Formula, Space group, Functional, Isotropic aggregate V_S [km s⁻¹], Elastic-constant Debye temperature T_D [K]
Ba₂C₂Te, "C2/m, #12", GGA-PBEsol, 1.425, 153.9
OsSi₄Sb₄, "P1, #1", GGA-PBEsol, 2.967, 346.4
VPdGa, "P6̄2m, #189", GGA-PBEsol, 2.560, 356.0
Ba₄Sn₃GeO₁₂, "P1, #1", GGA-PBEsol, 2.251, 284.5
MgZn₅GeO₈, "Immm, #71", MACE-MPA-0 (machine-learned potential), 3.139, 475.5
Sr₄SeTe₂S, "Cmmm, #65", PET-OMat-S (machine-learned potential), 2.328, 237.0
HgZn2SSe2, Imm2, GGA-PBEsol, 1.948, 227.8
Mg₄SiGeO₈, "P3m1, #156", PET-OMat-S+D3(BJ) (machine-learned potential), 4.272, 640.4